DFT results

At the HSE06 level, a free-standing 2D crystal of Br2 Ni1 shows a highest spin magnetic moment among all atomic sites of 1.566 μ_B.